Crystal; Space group; Functional; Remark; Barrier to splitting gaseous N2 in r2SCAN [eV]
Ta3B2 (201); No. 127; DFT-r2SCAN; on (201), with the saddle 1.11 eV below the gas; 0.00